Simulation summary

crystal	case	functional	remark	B(attacked)–O(leaving) distance [Å]	separation between the B under attack and the incoming molecule's Br [Å]	distance d(Br–H) between the molecule's Br and the H being transferred [Å]	distance between the leaving-group oxygen and the transferring hydrogen [Å]
B/P co-doped amorphous silica (3 B and 2 P per 14 Si, Si28B6P4O75 supercell)	reaction B-O + HBr → B-Br + H-O of one molecule with one B-O bond, single bond site chosen for a low-lying transition state (B–O, 1.37 Å), B attacked with 3 O bonded, O leaving with 1 B and 1 Si bonded at 118° to the bond, molecule in place but unreacted	r2SCAN+rVV10	the glass is a bond-switching model	1.37	3.31	1.43	3.76